Computed values

| crystal | case | method | remark | ΔΔE_ads vs. clean surface (positive = weaker binding) [eV] |
|---|---|---|---|---|
| CHOH on rhodium(111) with a Me-amd precoverage of 2.5 per nm² | 1.57 nm² cell, Me-amd: N,N'-dimethylacetamidinate | RPBE//rev-vdW-DF2 | the same calculation in rev-vdW-DF2 missed its lab check on clean surfaces; the clean surface's cell may differ in width | 0.08 |